Q: What does r²SCAN on PBEsol geometries give for Ge on Al's site at the 1/2⟨110⟩ edge dislocation in Al (Fm-3m) (Burgers vector 1/2⟨110⟩, line along ⟨112⟩, glide plane (111), one defect per 9.8 Å of line) (remark: this method missed its lab check)?
A: The binding energy to the dislocation (positive if they attract) is 0.17 eV.

Q: What does RPBE//rev-vdW-DF2 give for NH3 surface species on a CoSi2(111) slab with silicon termination (remark: the same calculation in rev-vdW-DF2 missed its lab check)?
A: The adsorption energy (negative if bound) is -0.47 eV.

Q: What does HSE06 on r²SCAN geometries give for an In atom (bonded to 6 O; 3.97 Å from the defect) at interstitial H (charge -1; as H on metal; nearest metals In at 1.9 Å, In at 2.0 Å, In at 2.7 Å, In at 2.9 Å and In at 3.4 Å) in amorphous In-Zn oxide (In:Zn = 5:1) (remark: such values missed their lab check, which had only other elements; a learned potential made the glass; usually not the lowest form at this charge; includes a lasting rearrangement of the glass)?
A: The quadrupole coupling C_Q of ¹¹⁵In is -120 MHz.

Q: What does scalar-relativistic r²SCAN give for an isolated pair of neutral Ge and W atoms (lowest electronic state found, positive if the W end is positive)?
A: The dipole moment (0.35 Å apart) is -1.92 D, the dipole moment (0.4 Å apart) is -0.86 D, the dipole moment (0.45 Å apart) is 0.19 D, the dipole moment (0.5 Å apart) is 2.13 D, the dipole moment (0.6 Å apart) is 5.65 D and the dipole moment (0.7 Å apart) is 4.56 D.